Relaxed structures from a DFT study of Fe on Al's site at the Al core of the 90° Shockley partial in AlAs (F-43m)

They can include metastable forms and reference structures, such as a clean host or a free molecule. Learned potentials proposed many of the starting structures, and made any amorphous part.

The defect in the dipole's cell (Al287As288Fe, charge -1, net moment 4 μB), relaxed in r2SCAN:
576
Lattice="19.6482 -19.728 0.0167 22.0094 19.728 -0.0284 0 0 16.0645" pbc="T T T"
As 20.446 -16.858 0.024
Al 22.745 -16.03 0.026
As 15.682 -13.567 0.022
As 22.637 -13.568 0.014
Al 18.007 -12.742 0.02
As 10.991 -10.277 0.03
As 17.979 -10.277 0.012
Al 20.301 -9.455 0.007
Al 13.326 -9.437 0.007
As 20.338 -6.992 0.002
Al 15.716 -6.15 0.001
Al 29.516 -6.239 0.012
Al 8.632 -6.111 0.022
As 29.555 -3.792 -0.002
As 36.256 -3.759 0.017
As 8.562 -3.644 0.025
Al 3.831 -2.865 0.022
Al 1.127 0.414 0.028
Al 35.902 0.36 -0.012
As 35.474 2.822 0.021
As 7.654 2.887 -0.003
Al 37.794 3.694 0.004
As 30.653 6.106 0.035
As 16.729 6.176 -0.008
As 23.632 6.17 -0.007
Al 19.028 6.991 -0.01
Al 25.965 6.986 0
Al 32.994 6.958 0.015
As 19.059 9.448 0.001
As 26.005 9.453 0.001
Al 14.459 10.234 0.019
Al 21.361 10.28 -0.005
Al 28.334 10.282 0.014
As 21.326 12.741 -0.004
As 28.317 12.753 0.001
Al 16.709 13.521 0.004
Al 23.635 13.566 -0.006
As 23.527 16.026 -0.013
Al 18.871 16.843 -0.008
As 3.47 -0.418 0.087
Al 8.084 0.433 0.081
Al 30.644 3.618 0.084
As 14.426 12.678 0.061
Al 31.848 -3.007 0.171
Fe 14.084 0.601 0.191
As 32.248 -0.639 0.538
Al 11.807 0.674 1.523
As 12.246 -3.614 1.881
As 28.798 -0.477 1.948
As 34.756 -0.516 1.939
Al 24.36 0.422 1.922
As 16.984 -16.852 2.03
Al 19.294 -16.024 2.031
As 19.179 -13.565 2.024
As 26.073 -13.523 1.995
Al 14.479 -12.774 2.031
Al 21.489 -12.743 2.02
As 14.477 -10.289 2.021
As 21.452 -10.283 2.013
As 28.341 -10.273 1.993
Al 16.813 -9.456 2.021
Al 23.757 -9.453 2.01
Al 30.657 -9.513 2.003
Al 9.827 -9.413 2.04
As 30.647 -7.082 2.004
As 16.855 -6.985 2.021
As 23.783 -6.996 2.004
As 9.838 -6.921 2.031
Al 19.191 -6.164 2.011
Al 26.091 -6.188 1.999
Al 12.187 -6.09 1.966
As 5.053 -3.667 2.036
As 19.323 -3.702 2.01
As 26.182 -3.728 1.991
Al 14.664 -2.856 1.988
Al 21.662 -2.864 1.994
Al 28.488 -2.936 1.998
Al 35.146 -2.918 2.04
As 22.003 -0.413 1.974
Al 17.404 0.412 1.976
Al 39.341 0.42 1.992
As 4.243 2.867 2.012
As 17.716 2.865 1.981
As 24.685 2.873 1.98
As 10.974 2.96 1.953
Al 34.214 3.556 2.037
Al 20.031 3.696 1.987
Al 27.059 3.67 1.99
Al 6.503 3.759 1.978
Al 13.239 3.815 1.975
As 27.139 6.142 2.002
As 34.153 6.064 2.014
As 13.297 6.248 2.006
As 20.163 6.158 1.998
Al 29.488 6.95 2.046
Al 8.721 7.016 1.96
Al 15.605 6.996 2.003
Al 22.475 6.995 1.999
As 15.613 9.44 2.022
As 29.514 9.438 2.023
As 22.52 9.459 2.004
Al 17.907 10.265 2.008
Al 24.839 10.288 2.006
As 17.867 12.718 2.011
As 24.818 12.754 2.005
Al 20.158 13.554 2.004
Al 27.141 13.595 2.01
As 20.044 16.01 1.994
Al 22.332 16.848 1.992
As 22.017 19.303 1.997
Al 32.932 -6.263 2.104
Al 7.382 -2.788 2.066
As 15.081 -0.443 2.071
Al 4.688 0.424 2.061
As 31.773 2.758 2.132
As 32.894 -3.829 2.205
As 7.084 -0.334 2.182
Al 31.07 0.375 2.376
As 11.804 -0.409 3.767
Al 11.196 -2.788 3.946
Al 27.678 0.412 3.899
Al 35.88 0.399 3.908
As 20.453 -16.857 4.038
Al 22.753 -16.029 4.039
As 15.689 -13.567 4.034
As 22.637 -13.572 4.028
Al 18.013 -12.744 4.03
Al 24.933 -12.743 4.019
As 10.991 -10.287 4.04
As 17.984 -10.282 4.024
As 24.888 -10.291 4.015
Al 20.304 -9.459 4.02
Al 27.19 -9.491 4.004
Al 13.318 -9.416 4.023
As 27.186 -7.053 4.006
As 20.342 -6.998 4.014
As 13.339 -6.928 4.004
Al 29.502 -6.331 4.008
Al 22.656 -6.165 4.009
Al 15.698 -6.137 4.029
Al 8.686 -6.02 4.044
As 29.496 -3.914 3.987
As 36.29 -3.757 4.039
As 15.792 -3.672 4.033
As 22.778 -3.706 4.002
Al 3.807 -2.874 4.034
Al 18.168 -2.858 4.01
Al 25.095 -2.881 3.995
As 3.478 -0.42 4.024
As 18.496 -0.406 4.021
As 25.376 -0.425 3.971
As 38.239 -0.42 4
Al 1.151 0.418 4.013
Al 20.86 0.42 3.991
As 28.208 2.835 4.022
As 35.482 2.847 4.031
As 14.318 2.869 3.971
As 21.182 2.872 3.99
As 7.568 3.017 4.016
Al 16.615 3.689 4
Al 23.519 3.704 3.987
Al 37.806 3.698 4.007
Al 9.865 3.796 3.983
As 16.719 6.15 4.011
As 9.86 6.24 3.966
As 23.64 6.17 4.001
Al 32.994 6.948 4.022
Al 12.157 7.029 4.007
Al 19.021 6.976 4.007
Al 25.973 6.994 4.005
As 19.053 9.434 4.012
As 12.152 9.464 4.011
As 26.021 9.468 4.011
Al 14.465 10.226 4.034
Al 21.355 10.271 4.012
Al 28.353 10.312 4.022
As 21.319 12.731 4.011
As 28.362 12.8 4.014
Al 16.724 13.521 4.027
Al 23.626 13.558 4.01
As 23.511 16.016 4.003
Al 18.897 16.852 4.006
As 8.715 -3.503 4.053
Al 14.082 0.401 4.11
Al 30.632 3.603 4.127
As 30.65 6.093 4.075
As 14.448 12.662 4.068
Al 31.716 -3.036 4.216
Al 8.052 0.619 4.298
As 31.209 -0.619 4.739
Al 10.356 0.617 5.427
As 28.895 -0.614 5.756
As 34.867 -0.467 5.938
As 16.977 -16.853 6.049
Al 19.292 -16.028 6.048
As 19.176 -13.568 6.042
As 26.066 -13.523 6.044
Al 14.518 -12.732 6.04
Al 21.487 -12.747 6.037
As 14.495 -10.262 6.027
As 21.448 -10.286 6.03
As 28.34 -10.269 6.015
Al 23.754 -9.458 6.021
Al 30.65 -9.491 6.036
Al 9.83 -9.414 6.047
Al 16.83 -9.45 6.031
As 30.645 -7.055 6.039
As 16.87 -6.989 6.022
As 23.776 -7.003 6.018
As 9.843 -6.921 6.047
Al 19.201 -6.163 6.019
Al 26.086 -6.209 6.014
Al 12.191 -6.076 6.031
As 26.162 -3.758 6.008
As 5.014 -3.707 6.036
As 19.329 -3.703 6.006
As 12.251 -3.588 6.036
Al 28.475 -3.031 5.982
Al 21.665 -2.865 6.007
Al 35.144 -2.931 6.032
Al 7.326 -2.816 6.044
As 21.994 -0.414 5.994
Al 24.317 0.44 5.983
Al 39.379 0.424 5.994
As 4.221 2.871 6.041
As 10.986 2.946 5.958
As 17.74 2.864 6.011
As 24.665 2.887 6.003
Al 13.271 3.741 5.987
Al 20.053 3.695 6.005
Al 27.025 3.702 6.002
Al 6.49 3.755 6.047
As 13.292 6.191 5.999
As 20.169 6.158 6.014
As 27.128 6.166 6.021
As 34.201 6.154 6.033
Al 8.717 7.014 5.984
Al 15.595 6.981 6.021
Al 22.481 6.988 6.011
As 15.61 9.428 6.039
As 22.517 9.451 6.018
As 29.51 9.455 6.035
Al 17.909 10.247 6.022
Al 24.836 10.273 6.019
As 17.879 12.697 6.023
As 24.803 12.735 6.017
Al 20.165 13.553 6.021
Al 27.123 13.566 6.017
As 20.056 16.012 6.014
Al 22.345 16.852 6.017
As 22.071 19.314 6.014
Al 32.949 -6.283 6.091
Al 14.664 -2.806 6.064
As 6.759 -0.416 6.125
Al 4.488 0.409 6.083
Al 17.373 0.416 6.062
Al 34.296 3.687 6.052
Al 29.476 6.974 6.056
As 32.918 -3.844 6.16
As 15.001 -0.361 6.22
As 31.957 2.824 6.154
Al 32.63 0.441 6.433
As 10.226 -0.412 7.707
Al 10.843 -2.794 7.949
As 25.536 -0.413 7.926
Al 27.925 0.419 7.874
Al 35.979 0.39 7.918
As 22.638 -13.563 8.048
Al 24.925 -12.7 8.038
As 17.983 -10.279 8.044
As 24.899 -10.25 8.032
Al 20.305 -9.454 8.038
Al 13.327 -9.438 8.039
Al 27.208 -9.449 8.021
As 13.37 -6.964 8.016
As 20.341 -6.99 8.031
As 27.23 -6.995 8.025
Al 15.72 -6.159 8.033
Al 22.659 -6.16 8.026
Al 29.541 -6.208 8.04
As 36.285 -3.79 8.029
As 15.853 -3.703 8.024
As 22.787 -3.695 8.016
As 29.608 -3.743 8.03
Al 18.21 -2.873 8.024
Al 25.11 -2.862 8.005
As 18.584 -0.431 8.008
As 38.293 -0.432 8.009
Al 20.895 0.425 8.001
As 7.632 2.874 8.024
As 21.191 2.878 8.017
As 28.238 2.86 7.987
As 14.407 3.02 8.015
Al 23.52 3.714 8.015
Al 37.811 3.702 8.037
Al 9.882 3.774 7.965
Al 16.69 3.762 8.024
As 9.855 6.217 7.985
As 16.755 6.204 8.03
As 23.633 6.173 8.025
Al 12.161 6.991 8.007
Al 19.05 7.008 8.026
Al 25.964 6.986 8.032
Al 32.992 6.964 8.04
As 12.156 9.429 8.013
As 19.067 9.46 8.034
As 26 9.45 8.033
Al 14.459 10.225 8.049
Al 21.369 10.283 8.029
Al 28.329 10.274 8.044
As 21.329 12.741 8.032
As 28.303 12.74 8.033
Al 16.725 13.491 8.028
Al 23.637 13.564 8.03
As 23.525 16.022 8.027
Al 18.895 16.83 8.024
As 20.444 -16.857 8.062
Al 22.74 -16.025 8.061
As 15.686 -13.563 8.054
Al 18.014 -12.742 8.052
As 10.991 -10.274 8.06
Al 8.615 -6.132 8.057
As 8.524 -3.675 8.061
Al 3.826 -2.869 8.059
As 3.471 -0.421 8.136
Al 1.14 0.416 8.085
Al 7.937 0.398 8.094
As 35.485 2.828 8.055
Al 30.641 3.626 8.107
As 30.652 6.111 8.062
As 14.433 12.67 8.089
Al 31.93 -3.017 8.228
Al 13.978 0.623 8.291
As 32.488 -0.61 8.733
Al 11.658 0.612 9.405
As 34.771 -0.612 9.807
As 12.267 -3.583 9.897
As 28.821 -0.47 9.935
As 26.068 -13.529 10.029
As 21.454 -10.28 10.046
As 28.335 -10.269 10.024
Al 30.651 -9.515 10.03
Al 23.759 -9.448 10.043
As 30.642 -7.084 10.033
As 23.787 -6.99 10.035
Al 19.195 -6.165 10.041
Al 26.096 -6.181 10.029
Al 12.197 -6.068 9.992
As 19.332 -3.703 10.039
As 26.189 -3.719 10.016
Al 21.669 -2.86 10.023
Al 28.498 -2.93 10.025
Al 14.711 -2.822 10.014
As 22.024 -0.41 10.002
Al 17.552 0.409 10.046
Al 24.371 0.428 9.951
Al 39.338 0.427 10.039
As 4.234 2.864 10.047
As 10.971 2.938 9.96
As 17.767 2.871 10.031
As 24.689 2.879 10.014
Al 6.493 3.75 10.007
Al 20.067 3.708 10.033
Al 27.06 3.676 10.022
Al 13.238 3.8 10.002
As 27.141 6.147 10.035
As 34.15 6.077 10.042
As 13.297 6.236 10.03
As 20.177 6.168 10.036
Al 8.712 7.02 9.988
Al 15.605 6.993 10.038
Al 22.486 7 10.036
As 22.523 9.462 10.04
Al 17.908 10.261 10.045
Al 24.841 10.287 10.042
As 24.816 12.751 10.041
Al 20.16 13.55 10.041
Al 27.138 13.588 10.045
As 20.045 16.008 10.037
Al 22.335 16.848 10.034
As 16.989 -16.848 10.068
Al 19.302 -16.021 10.071
As 19.18 -13.563 10.06
Al 14.481 -12.77 10.062
Al 21.491 -12.74 10.056
As 14.478 -10.287 10.053
Al 16.816 -9.459 10.052
Al 9.832 -9.406 10.072
As 16.861 -6.991 10.05
As 9.847 -6.913 10.061
Al 32.936 -6.307 10.139
As 5.043 -3.676 10.073
Al 35.153 -3.043 10.053
Al 7.369 -2.798 10.105
As 15.284 -0.428 10.074
Al 4.672 0.42 10.118
Al 34.201 3.577 10.058
Al 29.487 6.959 10.075
As 15.613 9.437 10.054
As 29.517 9.445 10.053
As 17.868 12.714 10.051
As 22.017 19.304 10.051
As 7.049 -0.349 10.243
As 31.761 2.781 10.164
As 32.893 -3.875 10.265
Al 31.062 0.405 10.439
As 11.824 -0.395 11.706
Al 27.7 0.407 11.915
As 24.886 -10.293 12.048
Al 27.188 -9.494 12.038
As 27.181 -7.054 12.038
As 20.341 -6.998 12.047
As 13.343 -6.92 12.03
Al 29.497 -6.339 12.042
Al 22.655 -6.163 12.041
As 29.484 -3.921 12.016
As 22.778 -3.702 12.032
Al 18.188 -2.856 12.043
Al 25.096 -2.877 12.022
Al 11.215 -2.763 11.967
As 25.391 -0.421 11.997
As 38.122 -0.425 11.982
Al 20.923 0.421 12.043
Al 35.735 0.406 11.97
As 14.321 2.864 11.99
As 21.2 2.877 12.04
As 7.568 2.999 12.038
Al 16.616 3.688 12.031
Al 23.532 3.709 12.029
Al 37.798 3.691 12.037
Al 9.855 3.801 11.974
As 16.721 6.15 12.043
As 9.856 6.243 11.987
As 23.647 6.174 12.039
Al 12.153 7.033 12.024
Al 19.022 6.978 12.042
Al 25.979 6.996 12.043
As 19.053 9.437 12.05
As 12.148 9.466 12.036
As 26.026 9.47 12.046
Al 21.356 10.273 12.048
As 21.319 12.733 12.049
As 28.368 12.803 12.046
Al 23.627 13.56 12.046
As 23.512 16.018 12.043
Al 18.877 16.85 12.035
As 20.458 -16.857 12.078
Al 22.759 -16.03 12.078
As 15.68 -13.573 12.066
As 22.637 -13.573 12.064
Al 18.007 -12.748 12.065
Al 24.933 -12.745 12.053
As 10.993 -10.281 12.073
As 17.981 -10.285 12.058
Al 20.302 -9.459 12.053
Al 13.319 -9.41 12.053
Al 15.703 -6.135 12.054
Al 8.693 -6.014 12.073
As 36.273 -3.76 12.096
As 15.812 -3.673 12.056
As 8.729 -3.499 12.078
Al 3.81 -2.873 12.073
As 3.489 -0.418 12.093
As 18.593 -0.416 12.086
Al 1.154 0.417 12.068
Al 14.127 0.382 12.054
As 28.209 2.835 12.052
As 35.454 2.853 12.05
As 30.646 6.11 12.106
Al 32.993 6.954 12.058
Al 14.465 10.214 12.068
Al 28.358 10.315 12.056
As 14.447 12.647 12.11
Al 16.718 13.512 12.067
Al 30.621 3.627 12.164
Al 31.7 -3.047 12.261
Al 8.092 0.607 12.329
As 31.174 -0.627 12.731
Al 10.43 0.624 13.414
As 28.883 -0.629 13.786
As 28.339 -10.277 14.047
Al 26.078 -6.215 14.048
As 26.146 -3.763 14.037
As 19.332 -3.704 14.047
Al 28.458 -3.048 14.017
Al 21.669 -2.866 14.045
As 34.788 -0.459 14.013
Al 24.342 0.435 14.029
Al 39.297 0.415 14.008
As 17.72 2.859 14.049
As 24.673 2.884 14.044
As 10.969 2.969 13.955
Al 20.035 3.692 14.042
Al 27.031 3.696 14.043
Al 13.249 3.759 13.988
As 13.286 6.207 14.014
As 20.165 6.155 14.048
Al 8.723 7.008 14.014
Al 15.591 6.983 14.05
Al 22.479 6.988 14.046
Al 27.132 13.573 14.049
As 20.04 16.021 14.047
Al 22.332 16.857 14.047
As 22.013 19.315 14.031
As 16.964 -16.856 14.076
Al 19.285 -16.033 14.08
As 19.169 -13.572 14.075
As 26.072 -13.528 14.076
Al 21.482 -12.75 14.071
Al 14.514 -12.732 14.075
As 14.493 -10.26 14.058
As 21.443 -10.29 14.063
Al 23.749 -9.462 14.053
Al 30.648 -9.499 14.067
Al 9.834 -9.409 14.082
Al 16.827 -9.446 14.065
As 30.635 -7.065 14.073
As 16.867 -6.984 14.055
As 23.769 -7.007 14.05
As 9.85 -6.914 14.077
Al 32.937 -6.291 14.126
Al 19.2 -6.162 14.054
Al 12.199 -6.066 14.058
As 5.032 -3.698 14.069
As 12.271 -3.58 14.054
Al 35.103 -2.919 14.086
Al 7.349 -2.812 14.074
Al 14.684 -2.787 14.077
As 22.019 -0.417 14.055
Al 4.55 0.413 14.135
Al 17.373 0.404 14.065
As 4.24 2.87 14.076
Al 34.275 3.683 14.094
Al 6.509 3.752 14.075
As 27.133 6.162 14.057
As 34.198 6.152 14.065
Al 29.478 6.978 14.096
As 15.609 9.429 14.076
As 22.519 9.451 14.052
As 29.514 9.46 14.07
Al 17.905 10.254 14.059
Al 24.838 10.276 14.053
As 17.871 12.706 14.069
As 24.811 12.74 14.051
Al 20.157 13.56 14.054
As 32.89 -3.859 14.199
As 6.847 -0.403 14.203
As 15.014 -0.358 14.18
As 31.936 2.839 14.174
Al 32.514 0.438 14.454
As 10.469 -0.338 15.766
Al 27.946 0.405 15.93
As 13.368 -6.963 16.048
Al 25.109 -2.866 16.044
Al 10.896 -2.773 15.979
As 25.549 -0.421 15.973
As 38.246 -0.427 16.039
Al 20.867 0.419 16.043
As 28.244 2.849 16.025
As 21.179 2.872 16.049
As 14.285 2.98 16.025
Al 16.591 3.724 16.043
Al 23.513 3.709 16.049
Al 9.903 3.779 15.991
As 9.866 6.219 16.02
Al 12.171 6.995 16.036
As 12.158 9.433 16.046
Al 24.925 -12.707 16.068
As 24.892 -10.26 16.063
Al 27.202 -9.466 16.054
As 27.21 -7.019 16.058
Al 22.656 -6.163 16.061
As 15.84 -3.693 16.059
As 22.785 -3.699 16.054
Al 18.198 -2.871 16.059
As 18.542 -0.427 16.051
